Calculated properties

Q: What does RPBE//r2SCAN+rVV10 give for the reaction Ru(C6H6)(chd) → Ru(C6H6)* + chd (Ru(C6H6)(chd) = (benzene)(1,3-cyclohexadiene)ruthenium) on H/O/TiN(111) with a full O layer on the next-layer N sites and an H:O ratio of 1:3, H sitting on O (lateral cell area: 0.93 nm²) (remark: not checked against measurements)?
A: The reaction energy between isolated reactants and isolated products is 1.99 eV.

Q: What does r2SCAN+rVV10 give for the reaction RuCp2 → Ru(C5H5)* + C5H5* (opening one of the surface's Si-O bonds; RuCp2 = bis(cyclopentadienyl)ruthenium) on dried amorphous SiO₂ with 1.4 × 10¹⁴ free OH/cm² and strained, exposed surface Si (lateral cell area: 1.45 nm²) (remark: not checked against measurements; one patch of a glass that a learned potential made; the slab has a lower form)?
A: The reaction energy from the separated reactants to the adsorbed products is 0.00 eV.

Q: What does transition-state theory on r2SCAN+rVV10 give for the reaction N-H* + Ru(tmm)(CO)3 → N-Ru(CO)3(tmm·H)* (Ru(tmm)(CO)3 = tricarbonyl(trimethylenemethane)ruthenium) on aminated monoclinic HfO2(001), with 3.8 bridging NH2 and 3.8 bridging OH per nm² (1.06 nm² cell, gas at 10 Pa) (remark: this method missed its lab check on sticking probabilities; a lower, reacted state exists; the product can fall back, so it assumes a further step that takes 1 s; the slab has a lower form; with estimated vibrations)?
A: The log10 of the net rate per site in s⁻¹ at 150 °C, for this reaction in the absence of competing ones is -14.4, the log10 of the net rate per site in s⁻¹ at 250 °C, for this reaction in the absence of competing ones is -14.1, the log10 of the net rate per site in s⁻¹ at 350 °C, for this reaction in the absence of competing ones is -13.9 and the log10 of the net rate per site in s⁻¹ at 450 °C, for this reaction in the absence of competing ones is -13.7.

Task: estimate the transition-state theory on rev-vdW-DF2//r2SCAN+rVV10 result for tetrakis(dimethylamido)hafnium adsorbed on a full inhibitor layer of pinacolborane (bound by HBpin → BC6H12O2* + ½ H2; 2.7 per nm²), less one molecule per cell, on bare W(110) slab (supercell area 1.48 nm², p_gas = 10 Pa) (remark: not checked against measurements; with estimated vibrations).
Answer: common logarithm of the fraction of sites occupied by the intact molecule at equilibrium at 250 °C, disregarding reactions -6.5

Q: What does r2SCAN+rVV10 give for the reaction Ru(tmm)(CO)3 → Ru(tmm)(CO)2* + CO* (Ru(tmm)(CO)3 = tricarbonyl(trimethylenemethane)ruthenium) at a full inhibitor layer of 1-hexene (bound by BuCHCH2 → C6H11* + ½ H2; 2.7 per nm²), less one molecule per cell, on bare Cu(111) (1.48 nm² cell) (remark: not checked against measurements; the inhibitors move aside, over an unknown barrier)?
A: The reaction energy from the separated reactants to the adsorbed products is -1.63 eV.

Q: What does rev-vdW-DF2//r2SCAN+rVV10 give for tris(acetylacetonato)ruthenium adsorbed on a full inhibitor layer of acetic acid (bound by AcOH → C2H3O2* + ½ H2; 7.6 per nm²) on bare Ru(0001) (1.57 nm² cell) (remark: not checked against measurements)?
A: The non-dissociative adsorption energy (negative if bound) is -0.57 eV.